DFT results

compound & symmetry & system & theory & electron affinity [eV] \\
\hline
Bi3SbSe3Te3 & Cm & (010) surface, 4.2 Å film & SCAN & 3.6 \\
YSc2In2N5 & Imm2 & (010) surface, 7.0 Å film & DFT (PBE) & 2.7 \\